Computed values

With GGA-PBEsol, we obtain for an In-for-Ge substitution (In_Ge) in Co1 Ge2 Ir1 [Fm-3m, no. 225] (1/16 substitution) a total spin moment m_s of the cell of 11.45 Bohr magnetons and a maximum atom-resolved spin moment of 1.161 Bohr magnetons.
With OFR2, we obtain for a Ti-for-Bi substitution (Ti_Bi) (site 2 of 3) in Bi2 S3 [P-1, no. 2] (1/12 substitution) a total spin moment m_s of the cell of 1 Bohr magnetons and a maximum atom-resolved spin moment of 0.823 Bohr magnetons.